Simulation summary

Task: estimate the r2SCAN+rVV10 result for a freestanding HfO2 membrane with (111) faces and 5 cation layers, derived from the monoclinic P21/c polymorph (double-sided H2O adsorption, 2 per side per 49 Å² cell) (remark: not checked against measurements).
Answer: distance between cation planes 1 and 2, counting inward from the surface (average of top and bottom faces) 2.821 Å and distance between cation planes 2 and 3, counting inward from the surface (average of top and bottom faces) 2.816 Å

Task: estimate the r2SCAN+rVV10 result for a freestanding ZrO2 membrane with (111) faces and 5 cation layers, derived from the monoclinic P21/c polymorph (2 × (O → 2 F) per face per cell, cell area 49 Å²) (remark: not checked against measurements).
Answer: distance between cation planes 1 and 2, counting inward from the surface (average of top and bottom faces) 2.851 Å and distance between cation planes 2 and 3, counting inward from the surface (average of top and bottom faces) 2.840 Å

Q: What does r2SCAN+rVV10 give for an unsupported (01-12) slab of corundum-type α-Al2O3 (space group R-3c) containing 8 cation layers (indexing cell 4.8 Å × 4.8 Å × 13.0 Å, HF uptake of 1 per 24 Å² per side) (remark: not checked against measurements)?
A: The distance between cation planes 1 and 2, counting inward from the surface (average of top and bottom faces) is 1.426 Å, the distance between cation planes 2 and 3, counting inward from the surface (average of top and bottom faces) is 2.073 Å, the distance between cation planes 3 and 4, counting inward from the surface (average of top and bottom faces) is 1.411 Å and the distance between cation planes 4 and 5, counting inward from the surface (average of top and bottom faces) is 2.058 Å.

Task: estimate the r2SCAN+rVV10 result for a freestanding (100)-oriented film of rocksalt MgO (Fm-3m, 8 cation layers thick) (2×2 cell, with 2 × (O replaced by 2 F) on each face per 35 Å² cell) (remark: not checked against measurements).
Answer: distance between cation planes 1 and 2, counting inward from the surface (average of top and bottom faces) 2.604 Å, distance between cation planes 2 and 3, counting inward from the surface (average of top and bottom faces) 2.103 Å, distance between cation planes 3 and 4, counting inward from the surface (average of top and bottom faces) 2.095 Å and distance between cation planes 4 and 5, counting inward from the surface (average of top and bottom faces) 2.096 Å

Q: What does r2SCAN+rVV10 give for a vacuum-separated Hf0.5Zr0.5O2 (100) slab containing 8 cation planes and constructed from the tetragonal structure (space group P42/nmc) (indexing cell: 3.6 × 3.6 × 5.2 Å, cation order: alternating Hf/Zr planes, surface cell: 2×1, adsorbates: none) (remark: not checked against measurements; it may have no barrier to the lower form; only metastable)?
A: The d_1,2 (cation layers numbered from the higher-E_vac surface) is 1.611 Å, the d_2,3 (cation layers numbered from the higher-E_vac surface) is 1.932 Å, the d_3,4 (cation layers numbered from the higher-E_vac surface) is 1.770 Å, the d_4,5 (cation layers numbered from the higher-E_vac surface) is 1.846 Å, the d_5,6 (cation layers numbered from the higher-E_vac surface) is 1.762 Å and the d_6,7 (cation layers numbered from the higher-E_vac surface) is 1.937 Å.

Task: estimate the r2SCAN+rVV10 result for a substrate-free film of 4 cation layers cut parallel to (100) from crystalline SnO2 of the α-PbO2 structure type (Pbcn) (Miller indices referred to a 4.7 × 5.7 × 5.2 Å cell, clean surface) (remark: not checked against measurements).
Answer: distance between cation planes 1 and 2, counting inward from the surface (average of top and bottom faces) 2.342 Å and distance between cation planes 2 and 3, counting inward from the surface (average of top and bottom faces) 2.349 Å

Task: estimate the r2SCAN+rVV10 result for a free-standing (110) film of 8 cation layers cut from zinc blende (F-43m) ZnO (Miller indices referred to a 4.5 × 4.5 × 4.5 Å cell, clean surface) (remark: not checked against measurements).
Answer: distance between cation planes 1 and 2, counting inward from the surface (average of top and bottom faces) 1.323 Å, distance between cation planes 2 and 3, counting inward from the surface (average of top and bottom faces) 1.685 Å, distance between cation planes 3 and 4, counting inward from the surface (average of top and bottom faces) 1.570 Å and distance between cation planes 4 and 5, counting inward from the surface (average of top and bottom faces) 1.637 Å